We ran CCSD(T)//ωB97X-D3(BJ) on the gas-phase dissociative electron attachment e⁻ + AlMe3(thf) → AlMe2(thf) + CH3⁻ (thf: tetrahydrofuran) (remark: not checked against measurements) and found that its thermochemical threshold energy at 0 K is 3.62 eV.
When vanadium (V, which isn't a vacancy) on Ti's site in rutile TiO2 (P42/mnm) (charge 0, spin 1/2, about C2v symmetry, nucleus: O with 2 Ti at 1.90 to 1.98 Å and 1 V at 1.96 Å, 1.96 Å from the atom with the most spin, mean of 4 alike) is calculated with r2SCAN on HSE06 geometries (remark: its structure isn't quite that of the measured centre; in a test radical the isotropic part was over 25% off the all-electron value), the isotropic ¹⁷O hyperfine coupling a is 1.18 MHz and the axial ¹⁷O hyperfine coupling b (A∥ = a + 2b) is -3.60 MHz.
When one HCl molecule on monolayer h-BN (free-standing) with a bicyclic 10-atom pore, one H on each of its 8 edge atoms (relaxed defect with distinct sides, one designated upper) is calculated with RPBE-D3(0) on r2SCAN+rVV10 geometries (remark: r2SCAN+rVV10 missed its lab check on the few such cases measured), the adsorption energy (in its physisorption well on the upper side on the way in, negative if bound) is -0.271 eV.
We ran PBEsol ΔSCF on r2SCAN+rVV10 geometries on an Al atom (bonded to 3 C, and to N of the surface) of intact adsorbed AlEt3 on bare β-Si3N4(0001) (coverage 0.67 per nm²) (remark: its lab check passed, but had no case like this; the surface is metastable, as it has a lower form; its calibration, in a metal, may not carry over; at best metastable, as a reacted form is lower) and found that its core-level Al 2p3/2 binding energy (from the vacuum level of the adsorbate-free surface, calibrated to one measured line) is 79.27 eV.
When a 6-atom Co cluster on α-cristobalite SiO2(101) with 4.9 Si-H per nm² (lowest heaped or upright form) is calculated with r2SCAN+rVV10, the shortest Co-Co distance within the cluster is 2.26 Å, the shortest distance to a surface H atom is 1.59 Å, the net Bader charge on the cluster is 0.29 e, the net Hirshfeld spin moment on the cluster is 13.8 μB and the adhesion energy against the free cluster frozen in this shape (positive if bound) is 1.48 eV.
We ran DFT (PBEsol) on a 3-atom tin nucleus on the clean ZrN(100) surface (prior to any reaction with the substrate) (remark: the same calculation in r2SCAN+rVV10 missed its lab check) and found that its energy of the heaped or upright form less the flat-lying form is 0.59 eV.
When one H2O molecule in La2Si2O7 with an amorphous structure (single-cell bottleneck, center-to-nearest-atom distance 1.57 Å in the pristine glass, closest approach 1.39 Å between H and O) is calculated with transition-state theory on r2SCAN+rVV10 (remark: not checked against measurements; a learned potential made the glass; bonds of the glass change; may hold only below about 10^-4 Pa; for the intact gas, which may also react with the glass; what the saddle joins is unconfirmed; the barrier is only a lower bound for its path; a lower path may be missing; uncertain by an order of magnitude or more; a real film may be far more permeable), the log10 of the permeability in mol/(m s Pa) (that cell's, dilute gas, 25 °C) is -29.0.
When the (Sn_Ga + V_Ga) complex in alpha-GaN (charge 0, spin 1, about Cs symmetry, nucleus: Ga with 4 N at 1.92 to 1.96 Å, 1.92 Å from the atom with the most spin, mean of 2 alike) is calculated with DD-PBE0 on HSE06 geometries, the quadrupole coupling eQVzz/h of ⁶⁹Ga is 11.6 MHz and the net spin on the atom (in its Voronoi cell) is -0.004 electrons.
When the reaction Si3H8* → SiH3SiH2* + SiH3* on Si-terminated tetragonal MoSi2(112) precovered with 1.8 C6H6 per nm² (1.65 nm² cell) is calculated with RPBE//rev-vdW-DF2 (remark: an adsorbed state may be short-lived; only an estimate, as no saddle converged), the reverse activation barrier from the separately adsorbed products is 1.60 eV.
When the dissociation of adsorbed (CH3)2NNH2 into CH3N(CH2)NH2* and H* on Ru(0001) carrying 0.6 p-cymene per nm² (1.59 nm² cell, cymene: p-cymene) is calculated with harmonic transition-state theory on rev-vdW-DF2 (remark: this method missed its lab check on clean surfaces' barriers; any barrier to entering the layer is left out; may be too fast, as any rise to the separated fragments isn't counted), the log10 of the reaction probability per collision from the gas (300 °C, if the layer doesn't block it) is 0.0.
When the gas-phase reaction MoCp2 + Si(OH)(OSiH3)3 → MoH(OSi(OSiH3)3)Cp2 (second reactant: a molecular model of a lone silanol; surface modeled: silica) is calculated with PBE0-D3(BJ)//ωB97X-D3(BJ) (remark: not checked against measurements), the reaction enthalpy at 298 K is -124.3 kJ/mol.
We ran r2SCAN meta-GGA on an extra Sb atom in organosilicate glass (SiCOH) with one methyl group to three Si (q = -1, midgap Fermi level, mean over the most stable site in each supercell) (remark: not checked against measurements; the glass is a bond-switching model) and found that its solution energy (against bulk Sb) is 3.74 eV and its solution energy (against a free Sb atom) is 1.20 eV.
We ran r2SCAN molecular dynamics on one impact of a neutral 5 eV H atom on dimerized Si(100) (2×1) with a single H chemisorbed on every dimer atom (incidence normal to the surface, impact site 0.1 Å from the uppermost Si atom, passing 0.58 Å from H sitting 1.4 Å above the top and 0.10 Å from Si sitting at the top, target at 0 K, depths relative to the host's topmost atom, positive down) (remark: the total energy wasn't well conserved; one trajectory, not a mean) and found that its gain in potential energy (at 85 fs) is 1.31 eV and its gain in potential energy (at 205.3 fs) is 2.58 eV.
When the (O_P + P_In) complex in cubic InP (F-43m, #216) (charge +3, atom: In with 3 P at 2.50 to 2.51 Å, 2.9 Å from the defect) is calculated with PBEsol ΔSCF on r2SCAN geometries (remark: such values missed their lab check, which had only other elements; one k-point can split like atoms by about 0.3 eV), the core-level In 3d binding-energy shift (relative to the perfect crystal) is 1.07 eV.
We ran DFT (PBEsol) on ZrO2 in the tetragonal P42/nmc structure with Ta replacing 6.25% of the cations and N replacing 3.12% of the anions (zero external stress, random alloy modelled by one Zr30Ta2O62N2 SQS) (remark: the same calculation in r2SCAN+rVV10 missed its lab check) and found that its energy relative to the polar Pca21 phase is 30.2 meV per formula unit.
When a W_C center in diamond (C) (M_tot = 1 μ_B at q = -1, M_tot = 0 μ_B at q = -2, metastable state at q = -1) is calculated with DD-r2SCAN (remark: such barriers missed their lab check, and real ones can be far lower), the Marcus capture barrier (electron capture at charge -1) is 2.19 eV.
When Si3H8(a) → SiH3SiHSiH3(a) + H(a) on Si-terminated TaSi2(10-12) predosed to a coverage of 7.9 Br atoms/nm² (A = 1.53 nm²) is calculated with RPBE//rev-vdW-DF2 (remark: the layer has a lower arrangement that the search missed; the surface itself rearranges; the layer rearranges into a higher form than its reference, and a lower one may exist; may include a further rebuilding of the surface; only an estimate, as no saddle converged; it binds differently on the clean surface), the energy of the transition state less that on the clean surface, both relative to the gas is 2.76 eV.
We ran PBEsol ΔSCF on r2SCAN+rVV10 geometries on a surface N atom (bonded to 2 H and Si, and to C of the adsorbate; donating 2 H bonds to N; 0.7 Å below the adsorbate-free surface's top heavy atom) beside intact adsorbed butanal on amorphous Si2N2O terminated with 1.7 NH2, 3.4 OH and 3.4 NH per nm² (areal coverage of 0.85 per square nanometer) (remark: its lab check passed, but had no case like this; one small patch, and a learned potential made the glass; the surface is metastable, as it has a lower form) and found that its core-level N 1s binding energy (from the vacuum level of the adsorbate-free surface, calibrated to one measured line) is 404.72 eV and its core-level N 1s binding-energy shift (relative to the substrate's own line) is 2.43 eV.
We ran r2SCAN+rVV10 on interstitial Ag in rhombohedral Sb2Te3 (R-3m) and found that its Bader charge of the Ag atom (defect charge +1) is 0.19 e.
We ran rev-vdW-DF2 on the reaction HfH(NH2)CpCl2* → HfH(NH2)Cl2* + (Cp)* on Hf/N-terminated HfN(100) and found that its Hf-C distance in the transition state (breaking bond) is 2.94 Å, its magnitude of the transition state's imaginary frequency (rigid slab) is 50 cm-1, its net Bader charge on the adsorbate in the transition state is -1.32 e and its zero-point correction to the forward barrier is -0.09 eV.
When a Cl_Sb center in GaAlSb2 (P-4m2, #115) (alloy with ordered site occupancies) is calculated with r2SCAN+rVV10, the unpaired electrons (charge +2) is 0.0, the unpaired electrons (charge 0) is 0.0, the unpaired electrons (charge -1) is 1 and the local moment on the Cl atom (charge -1, in its PAW sphere) is 0.01 μB.
We ran PBEsol ΔSCF on HSE06 geometries on an O atom (bonded to 2 Si at 1.64 to 1.70 Å with an angle of 152°; 2.5 Å from the defect's centre; 2.7 Å into the amorphous Si4O5N2 from the interface) at an O vacancy with added F (charge +1; 0.3 Å into the amorphous Si4O5N2 from the interface) in a stack of (001)Si/Si4O5N2 structure (remark: atoms' shifts narrowly missed their lab check; one small model of the interface) and found that its core-level O 1s binding-energy shift (relative to the mean line inside the amorphous Si4O5N2 without the defect) is 0.96 eV, its initial-state part of the O 1s shift (relative to the mean line inside the amorphous Si4O5N2 without the defect) is 1.28 eV and its final-state (screening) part of the O 1s shift (relative to the mean line inside the amorphous Si4O5N2 without the defect) is -0.32 eV.
We ran DD-PBE0 + transition-state theory with r2SCAN prefactors on H interstitial in amorphous In-Ti-O (In:Ti = 5:1) (mean over samples) (remark: a learned potential made the glass; the activation energy is too high, to judge by measurements on In-Ga-Zn oxides) and found that its log10 of the defect's diffusivity in cm²/s (charge +1, at 100 °C) is -18.4, its log10 of the defect's diffusivity in cm²/s (charge +1, at 200 °C) is -14.8, its log10 of the defect's diffusivity in cm²/s (charge +1, at 300 °C) is -12.4 and its log10 of the defect's diffusivity in cm²/s (charge +1, at 400 °C) is -10.7.
When an ordered monolayer of the phosphonic acid C6H6F9O3P (R-PO(OH)2 → RPO3H* + ½ H2, R = 1H,1H,2H,2H-perfluorohexyl) on (0001) face of bare cobalt is calculated with BEEF-vdW on rev-vdW-DF2 geometries (remark: not checked against measurements; a small difference, which magnifies errors), the reaction energy per added molecule (on going from 2.72 to 3.17 per nm², negative if favourable) is -2.8 eV and the reaction energy per added molecule (on going from 3.17 to 3.81 per nm², negative if favourable) is -1.7 eV.